{"compound": "amorphous InGaZnO4 (a-InGaZnO4)", "system": "O atom (bonded to 1 In, 1 Ga and 1 Zn at 1.84 to 2.05 Å), defect-free, quenched sample 3", "method": "r2SCAN with semicore states", "remark": "such values missed their lab check; a learned potential made the glass", "quadrupole coupling C_Q of ¹⁷O [MHz]": 5.25}
{"compound": "amorphous In-Ga oxide (In:Ga = 3:1)", "system": "O atom (bonded to 4 In at 2.18 to 2.31 Å) (the lower in coupling of 2 such), defect-free, quenched sample 2", "method": "HSE06 on r2SCAN geometries", "remark": "such values missed their lab check; a learned potential made the glass", "quadrupole coupling C_Q of ¹⁷O [MHz]": -2.74}
{"compound": "amorphous In-Ga-Zn-O (In:Ga:Zn = 2:2:1)", "system": "O atom (bonded to 2 In and 1 Zn at 1.91 to 2.14 Å), defect-free, quenched sample 7", "method": "r2SCAN with semicore states", "remark": "such values missed their lab check; a learned potential made the glass", "quadrupole coupling C_Q of ¹⁷O [MHz]": 3.07}
{"compound": "amorphous In-Ga-Zn oxide (In:Ga:Zn = 1:4:1)", "system": "O atom (bonded to 4 Ga; 2.89 Å from the defect) at an O vacancy holding one H (charge +1; as H on metal; the missing O was bonded to 3 Ga; nearest metals Ga at 1.8 Å, Ga at 2.3 Å, Ga at 2.8 Å, Ga at 3.0 Å and Ga at 3.1 Å)", "method": "HSE06 on r2SCAN geometries", "remark": "such values missed their lab check; a learned potential made the glass", "quadrupole coupling C_Q of ¹⁷O [MHz]": 2.82}
{"compound": "amorphous Ga-Zn oxide (Ga:Zn = 1:5)", "system": "O atom (bonded to 1 Ga and 2 Zn at 1.83 to 1.98 Å) (the lower in coupling of 2 such), defect-free, quenched sample 2", "method": "HSE06 on r2SCAN geometries", "remark": "such values missed their lab check; a learned potential made the glass", "quadrupole coupling C_Q of ¹⁷O [MHz]": -4.60}
{"compound": "amorphous In-Ga-Zn oxide (In:Ga:Zn = 4:2:3)", "system": "O atom (bonded to 3 In and 1 Zn; 3.49 Å from the defect) at interstitial H (charge +1; as a hydroxyl; nearest metals Zn at 2.4 Å, In at 2.4 Å, In at 2.7 Å, In at 2.8 Å and In at 3.0 Å)", "method": "r2SCAN", "remark": "such values missed their lab check; a learned potential made the glass", "quadrupole coupling C_Q of ¹⁷O [MHz]": 3.21, "field-gradient asymmetry η": 0.20}
{"compound": "amorphous Ga2O3 (a-Ga2O3)", "system": "O atom (bonded to 3 Ga; 3.14 Å from the defect) at an O vacancy (charge +2; the missing O was bonded to 3 Ga; nearest metals Ga at 1.9 Å, Ga at 2.1 Å, Ga at 2.3 Å, Ga at 3.0 Å and Ga at 3.1 Å)", "method": "LAK on r2SCAN geometries", "remark": "such values missed their lab check; a learned potential made the glass; includes a lasting rearrangement of the glass", "quadrupole coupling C_Q of ¹⁷O [MHz]": 6.13}
{"compound": "amorphous In-Zn-O with In:Zn = 1:3", "system": "O atom (bonded to 3 In and 1 Zn; to 2 In and 1 Zn without the defect; 3.57 Å from the defect) at an O vacancy (charge +2; the missing O was bonded to 4 In; nearest metals In at 2.2 Å, In at 2.5 Å, In at 2.6 Å, In at 2.6 Å and Zn at 2.9 Å)", "method": "HSE06 on r2SCAN geometries", "remark": "such values missed their lab check; a learned potential made the glass", "quadrupole coupling C_Q of ¹⁷O [MHz]": -2.56}
{"compound": "amorphous In-Ga-Zn-O (In:Ga:Zn = 1:1:2)", "system": "O atom (bonded to 1 In, 1 Ga and 1 Zn at 1.87 to 2.10 Å), defect-free, quenched sample 6", "method": "r2SCAN with semicore states", "remark": "such values missed their lab check; a learned potential made the glass; the sign means little, as η is near 1", "quadrupole coupling C_Q of ¹⁷O [MHz]": -4.42}
{"compound": "amorphous In-Ga-Zn oxide (In:Ga:Zn = 5:1:6)", "system": "O atom (bonded to 2 In and 2 Zn; 3.77 Å from the defect) at interstitial H (charge -1; as a hydroxyl; nearest metals In at 2.5 Å, In at 2.6 Å, Zn at 2.6 Å, Zn at 2.7 Å and In at 2.9 Å)", "method": "LAK on r2SCAN geometries", "remark": "such values missed their lab check; a learned potential made the glass; it may ionize in a larger cell; metals trap two of the electrons, and in HSE06 such forms are almost never as stable as charge +1; includes a lasting rearrangement of the glass", "quadrupole coupling C_Q of ¹⁷O [MHz]": 2.89}
{"compound": "amorphous In-Ga-O with In:Ga = 1:1", "system": "O atom (bonded to 2 In and 1 Ga at 1.80 to 2.22 Å), defect-free, quenched sample 4", "method": "HSE06 on r2SCAN geometries", "remark": "such values missed their lab check; a learned potential made the glass", "quadrupole coupling C_Q of ¹⁷O [MHz]": 4.96}
{"compound": "amorphous In-Ga-Zn-O (In:Ga:Zn = 2:1:2)", "system": "O atom (bonded to 2 Ga and 2 Zn; 2.86 Å from the defect) at an O vacancy holding two H (charge 0; as two H on metals; the missing O was bonded to 3 In and 1 Ga; nearest metals Ga at 1.9 Å, In at 2.3 Å, In at 2.6 Å, In at 2.6 Å and Ga at 3.3 Å)", "method": "LAK on r2SCAN geometries", "remark": "such values missed their lab check; a learned potential made the glass", "quadrupole coupling C_Q of ¹⁷O [MHz]": 2.27}